First-principles data

r2SCAN predicts that interstitial Ag in α-Al2O3 in R-3c (in its lowest form at each charge) (remark: the supercell may bias an open shell's anisotropy; not checked against measurements) has a slope of defect formation energy vs. (001) biaxial tensile strain, charge state +2, Fermi level at VBM of -192 meV/%, a strain derivative of the defect formation energy for uniaxial stress along [100] (tensile strain positive), charge state +2, EF at the VBM, minimum over defect orientations of -93 meV/% and a strain coefficient of the formation energy (tension positive) for uniaxial loading along [100] with free lateral relaxation, most positive over orientations, charge +2, Fermi level at EV of -55 meV/%.

ωB97M-V//r2SCAN+rVV10 gives aniline adsorbed on fluorinated bixbyite Y2O3(111), with 9.3 F per nm² (coverage 0.52 per nm², intact) (remark: not checked against measurements; one of several forms of this termination) an adsorption energy (negative if bound) of -1.18 eV.

r2SCAN predicts that an O atom (bonded to 2 Ga; 3.98 Å from the defect) at an O vacancy with one H 3.0 Å away (charge -1; as H on metal; the missing O was bonded to 3 Ga; the metals nearest to the vacant site are Ga at 1.5 Å, Ga at 1.8 Å, Ga at 2.3 Å, Ga at 3.2 Å and Ga at 3.5 Å) in amorphous Ga2O3 (remark: such values missed their lab check; a learned potential made the glass; metals trap two of the electrons) has a ¹⁷O QCC (C_Q) of -6.64 MHz and an EFG asymmetry parameter η of 0.34.

r2SCAN+rVV10 predicts that an N atom (bonded to P and 3 In of the surface) of reacted NF3 (split into N (on In and P), 2 × F (on P) and F (on In)) on bare, unpassivated (110) InP (coverage 0.68 per nm²) (remark: other products may be lower) has a d(N–P_surf) of 1.66 Å, a shortest adsorbate–surface N–In distance of 2.23 Å, a maximum N–In bond distance to the substrate of 2.43 Å and a Δz above the uppermost heavy atom of the adsorbate-free surface of -0.7 Å.

r2SCAN+rVV10 predicts that the band of the O-H stretch of OH bonded to Hf (the 3rd highest in wavenumber of 3 such; one mode per cell) at the reacting site before the step Hf-O-H* + InMe3 → Hf-O-InMe2* + CH4 (earlier: HfCl4 binds at O-H and loses Cl as HCl, then H2O replaces the grafted group's Cl with OH, releasing HCl (three times)) on α-cristobalite SiO2(101) surface with 4.9 single silanol groups per nm² (1.6 nm² cell) (remark: not checked against measurements) has an IR intensity per cell with the field normal to the surface of 19 km/mol.

PBEsol on r2SCAN geometries gives K diffusion by exchange with a vacancy in RuTi in Pm-3m (on Ti's site, paired with a vacancy of Ti) (remark: not checked against measurements; may not be converged with the cell's size) a binding energy of the solute–vacancy pair (positive values mean binding) of 0.01 eV.

r2SCAN with half a core hole predicts that an O atom (neighbours Ga at 1.84 Å (which has 5 O), Ga at 1.87 Å (4 O), Ga at 1.97 Å (6 O)) in amorphous oxide of In and Ga in the atomic ratio 1:5 (defect-free, quenched sample 8, 1 eV broadening, energy scale calibrated to ZnO's measured peak) (remark: such values missed their lab check; a learned potential made the glass) has an oxygen K-edge photoabsorption onset (defined by σ reaching 0.25 Mb) of 533.38 eV, a normalized first moment of the O K-edge XAS spectrum over 528–548 eV of 539.37 eV, a X-ray absorption peak energy Ep (O K edge, 1st of 3 peaks) of 535.4 eV, an O K-edge photoabsorption peak location (no. 2 of 3) of 538.6 eV and a position of the 3rd of 3 oxygen K-edge X-ray absorption peaks of 546.9 eV.

r2SCAN ΔSCF on r2SCAN+rVV10 geometries gives a C atom (bonded to 3 H and Zn, and to Hf of the surface) of intact adsorbed ZnMe2 on hydroxylated (-111) face of monoclinic-phase HfO2 bearing 2.3 terminal and 2.3 bridging OH groups per square nanometer (coverage 0.76 per nm²) (remark: not checked against measurements) a core-level C 1s binding-energy shift (relative to C bonded to 3 H and Zn in gaseous ZnMe2) of -0.85 eV, an initial-state part of the C 1s shift (relative to C bonded to 3 H and Zn in gaseous ZnMe2) of 0.60 eV and a final-state (screening) part of the C 1s shift (relative to C bonded to 3 H and Zn in gaseous ZnMe2) of -1.45 eV.

PBEsol on HSE06 geometries gives an O vacancy (charge 0; 1.2 Å into the amorphous Al2O3 from the interface; nearest its centre are Al at 1.4 Å, Al at 1.5 Å and O at 2.2 Å) in a stack of a-Al2O3/a-InGa3Zn2O8 stack (remark: atoms' shifts narrowly missed their lab check; one small model of the interface; includes a wider rearrangement of the stack; atoms move off their sites) a defect-induced O 1s core-level binding-energy shift without final-state effects, for an individual atom 2.9 Å from the defect centre of 0.11 eV, a defect-induced Zn 2p core-level binding-energy shift without final-state effects, for an individual atom 2.9 Å from the defect centre of -0.23 eV, a defect-induced O 1s core-level binding energy shift (initial-state approximation, single atom at 3.1 Å from the defect centre, lower-valued of 2 groups there) of -0.40 eV, an initial-state O 1s core-level shift (CLS) in binding energy due to the defect for a single atom at 3.1 Å from its centre (higher in value of 2 inequivalent sites there) of 0.39 eV, a defect-induced Al 2p core-level binding-energy shift without final-state effects, for an individual atom 3.2 Å from the defect centre of 0.16 eV and a defect-induced O 1s core-level binding-energy shift without final-state effects, for an individual atom 3.2 Å from the defect centre of -0.02 eV.

r2SCAN+rVV10 predicts that the band of the Mo-Si stretch of Si bonded to two Ge, Mo and Si (mixed with the motion of the slab's own bonds; one mode per cell) at the reacting site after the step Si-H* + MoO2Cl2 → Si-MoO2Cl* + HCl on H:Si0.5Ge0.5(100)-2×1 with both atoms of every dimer singly H-terminated (1.2 nm² cell) (remark: not checked against measurements; one random arrangement of the alloy; the product may have lower forms; less sure, as it couples to atoms that were held) has an IR intensity per cell with the field normal to the surface of 0.4 km/mol.

HSE06+D3(BJ)//r2SCAN+rVV10 predicts that a 4-atom Nb cluster on the bare, p(2×2)-reconstructed Si(100) surface with buckled dimers (lowest form found, unreacted with the surface) (remark: the same calculation in r2SCAN+rVV10 missed its lab check; an atom lies within the surface; rests on an intact structure that is metastable against reacting with the surface; the flat form isn't level) has an energy to split into supported clusters of 2 and 2 atoms of 2.09 eV.

r2SCAN+rVV10 predicts that the reaction Si2H6(g) → SiH3* + SiH3* (dissociative adsorption; the two halves go to the two atoms of one dimer) at whichever two nearby dimer atoms give the lowest path (bare Ge and bare Ge) on clean Ge(001)-2×1, strained by −3.0% in its plane (2.41 nm² cell) (remark: not checked against measurements) has an adsorption energy before reaction (negative if bound) of -0.54 eV and an overall reaction energy, from the separated reactants to the product of -1.94 eV.

HSE06 predicts that polar Pca2₁ Hf0.5Zr0.5O2 with cation-site fractions of 3.12% Zn and 3.12% W (stress-free, one quasi-random Hf15Zr15ZnWO64 cell) (remark: not checked against measurements) has a mean optical dielectric constant of 4.59.

DD-PBE0 on HSE06 geometries predicts that the Ca-F pair (Ca_Ga–F_i) in gallium nitride (GaN) (charge -1, spin 1/2, about C1 symmetry, nucleus: N with 4 Ga at 1.94 to 1.96 Å, 2.72 Å from the atom with the most spin) (remark: the sign means little, as η is near 1) has a CQ(¹⁴N) of -0.24 MHz.

LDA predicts that polar Pca2₁ Hf0.5Zr0.5O2 with cation-site fractions of 6.25% Sr and 12.5% Nb (stress-free, one quasi-random Hf13Zr13Nb4Sr2O64 cell, uniform polarization reversal through the tetragonal structure) (remark: not checked against measurements) has a ΔE between final and initial polarization states, E_final − E_initial, with dopants kept on their original sites of -17.5 meV per formula unit and a ½ΔP on switching, c-axis component of 54.0 μC cm⁻².

r2SCAN+rVV10 predicts that the band of the symmetric C-H stretch of CH2 bonded to C and Ir (mixed with the antisymmetric C-H stretch of CH3 bonded to C; one mode per cell) at the reacting site after the step ZnEt2 → ZnEt* + Et* on uncovered (111) face of iridium (1.0 nm² cell) (remark: not checked against measurements; noisy force constants; the product may have lower forms) has an IR intensity per cell with the field normal to the surface of 1.0 km/mol.

LAK on r2SCAN geometries predicts that an O atom (bonded to 3 Ga; 3.63 Å from the defect) at interstitial H (charge -1; as a hydroxyl; nearest metals Ga at 2.4 Å, Zn at 2.5 Å, In at 2.6 Å, Zn at 2.8 Å and Zn at 2.8 Å) in non-crystalline In–Ga–Zn oxide with [In]:[Ga]:[Zn] = 1:3:2 (remark: such values missed their lab check; a learned potential made the glass; metals trap two of the electrons, and in HSE06 such forms are almost never as stable as charge +1) has a ¹⁷O QCC (C_Q) of 4.24 MHz.

rev-vdW-DF2 predicts that c-C5H5(a) → c-[CCHCHCHCH](a) + H(a) on Mo5Si3(110) (Si-terminated) has a C–H distance in the transition state, breaking bond of 1.70 Å, a ν_imag of the transition state (magnitude, slab frozen) of 859 cm^-1, a Q_ads^TS (Bader, net) of -1.09 e and a ZPE correction to the forward barrier of -0.15 eV.

PBEsol ΔSCF on r2SCAN+rVV10 geometries gives a surface Zn atom (bonded to 3 O, and to O of the adsorbate; 1.4 Å below the adsorbate-free surface's top heavy atom) beside the adsorbed product of the step O-GaMe2* + H2O → O-GaMe(OH)* + CH4 (earlier: GaMe3 binds at O-H and loses Me as CH4) on hydroxylated wurtzite ZnO(0001), with 5.6 bridging OH per nm² (coverage 0.92 per nm²) (remark: its lab check passed, but had no case like this; the slab has an unscreened polarization field; the slab's own field lowers the top's lines by roughly 0.2 eV against the substrate's; the product may have lower forms) a binding energy offset of the zinc 2p3/2 photoemission peak from the substrate's own peak of -0.08 eV.

r2SCAN predicts that a free-standing 2.9 nm thick (10-11) film of titanium (Ti) in P63/mmc (26 atomic layers, both faces Ti-terminated and cut 0.37 Å above the next layer) (remark: magnetic here, unlike the bulk, perhaps spuriously; functionals differ widely on its moments) has a largest atomic moment, m_max of 1.12 μ_B, an algebraically smallest magnetic moment on any atom (largest moment defined as positive) of -0.14 μ_B and a net magnetic moment per 26-atom cell (sum of atomic moments) of 3.10 μ_B.

rev-vdW-DF2 predicts that the reaction CH2C(CH)CH2* → CH2C(C)CH2* + H* on Al/Ru-terminated RuAl(110) (remark: this method missed its lab check) has an ETS − EIS, with the adsorbed reactant as initial state of 0.58 eV.

PBEsol on HSE06 geometries predicts that Ge substituting for La in A-lanthanum oxide (charge 0, spin 1/2, about C3v symmetry, nucleus: La with 7 O at 2.38 to 2.76 Å, 5.22 Å from the atom with the most spin, mean of 3 alike) (remark: this charge is never the stable one) has an integrated spin magnetization in the atom's Voronoi volume of 0.001 electrons.

r2SCAN ΔSCF predicts that an O atom (neighbours Ga at 1.84 Å (which has 4 O), In at 2.18 Å (6 O), In at 2.26 Å (5 O); 2.58 Å from the defect) at interstitial H (charge -1; as H on metal; nearest metals Ga at 1.6 Å, In at 2.5 Å, In at 2.8 Å, In at 3.0 Å and Ga at 3.2 Å) in amorphous oxide of In and Ga in the atomic ratio 2:1 (remark: not checked against measurements; a learned potential made the glass; usually not the lowest form at this charge; without the cell's charged background, about 0.2 eV higher per unit of positive charge) has an O 1s core-level binding energy shift relative to the O average in the defect-free film of 0.09 eV.

HSE06 predicts that Ag on Zn's site next to interstitial H in zinc-blende ZnS in F-43m (in its lowest form at each charge) (remark: the pair may not be bound; not checked against measurements) has a ΔV_rel (q = -2, EF = EV) of 13.4 Å³, a relaxation volume in charge state -2 with the Fermi level at the conduction band minimum of -6.8 Å³, a (dE_f/dε_∥)_min over orientations, (001) biaxial strain, tension positive, q = -2, EF = E_VBM of -53 meV/%, a largest (most positive) strain derivative of the formation energy among defect orientations, (001) biaxial tension, charge state -2, Fermi level at the valence band maximum of -50 meV/%, a strain derivative of the defect formation energy for uniaxial stress along [110] (tensile strain positive), charge state -2, EF at the VBM, minimum over defect orientations of -38 meV/% and a strain coefficient of the formation energy (tension positive) for uniaxial loading along [110] with free lateral relaxation, most positive over orientations, charge -2, Fermi level at EV of -13 meV/%.

PBE0-D3(BJ)//ωB97X-D3(BJ) predicts that the gas-phase reaction SnH3(CH3) + H2 → SnH4 + CH4 (remark: the same calculation in ωB97M-V missed its lab check on activation energies) has a ΔH‡(298 K) relative to separated reactants on the singlet surface of 270.8 kJ mol⁻¹.

rev-vdW-DF2 predicts that the reaction Rh(Me-amd)(CO)2* → Rh(Me-amd)(CO)* + CO* on Rh(111) precovered with 10.2 H per nm² (1.57 nm² cell, Me-amd: N,N'-dimethylacetamidinate) has a Rh–O distance in the transition state, breaking bond of 2.29 Å, a ν_imag of the transition state (magnitude, slab frozen) of 111 cm^-1, a Q_ads^TS (Bader, net) of -0.23 e and a ZPE correction to the forward barrier of -0.02 eV.

LDA predicts that a (110)-oriented SrTiO3/CaTiO3 perovskite superlattice (2 and 2 cation planes in turn, stress-free, space group P-1, pseudocubic axes a ≤ b) (remark: not checked against measurements) has a lattice parameter a of 3.804 Å, a unit cell parameter b of 3.816 Å, a length of lattice vector c of 3.820 Å, a V/f.u. of 55.46 Å³, an average cation–anion–cation bond angle between linked octahedra of 160.1 degrees and a max(abs(α − 90°), abs(β − 90°), abs(γ − 90°)) of 0.3 degrees.

HSE06 predicts that Y substituting for Zr in monoclinic zirconia (charge 0, spin 1/2, about C1 symmetry, nucleus: Y with 7 O at 2.17 to 2.37 Å, part of the defect, 2.37 Å from the atom with the most spin) (remark: a lower, rearranged state exists; the isotropic part lacks core polarization) has a ⁸⁹Y hyperfine A-tensor eigenvalue of smallest magnitude of 3.15 MHz, an intermediate-magnitude principal component of A(⁸⁹Y) of 3.25 MHz and a largest-magnitude principal value of the ⁸⁹Y hyperfine tensor of 3.55 MHz.

HSE06 predicts that a Si vacancy with added H near the interface of pseudomorphic Si0.75Ge0.25 on Si(001) (3.4 Å into the Si from interface 1) (remark: one site in one model) has a M_tot (spin) for charge state -1 of 0.00 μ_B, a shortest bond length of the H atom, to Si, charge state -1 of 1.488 Å and a Q(H) from IAO analysis, charge state -1 of -0.08 e.

r2SCAN predicts that interstitial O near the interface of amorphous Al2O3 on amorphous InGaZnO4 (5.0 Å into the amorphous Al2O3 from interface 2, bonded to 1 O at charge +2, bonded to 3 Al at charge -2) (remark: one site in one model; one charge is only metastable; the glass itself may hold the carrier; its depth differs with its charge; the same calculation in HSE06 missed its lab check) has a (+1/0) charge transition level above the a-InGaZnO4 VBM of -0.05 eV.

r2SCAN+rVV10 predicts that a shorted capacitor of wurtzite Al0.67Sc0.33N (0001) between W(110) electrodes (8 cation planes thick, ordered alloy with zigzag chains of the rarer cation, bcc W strained to fit the film, abrupt single-domain model, with 1/3 N added for each outermost cation at its top interface) (remark: not checked against measurements) has an average electron barrier of the two contacts, poled up minus poled down of -0.08 eV, an energy of the up-polarized state relative to the down-polarized state of -0.79 J m-2 and a top-electrode voltage that equalises the energies of the two polarisation states (to first order) of 0.36 V.

PBEsol gives the band of the Si-N stretch of NH2 bonded to Si (mixed with the wag of NH2 bonded to Si; the lower in wavenumber of 2 such; one mode per cell) at the reacting site before the step N-H* + SiMe3(NMe2) → N-SiMe3* + HNMe2 on a-Si3N4 surface (4.3 NH2 nm⁻², 4.3 NH nm⁻²) (1.2 nm² cell) (remark: not checked against measurements; one small patch, and a learned potential made the glass; rough, from few k-points) an IIR per cell (in-plane, x + y) of 140 km/mol.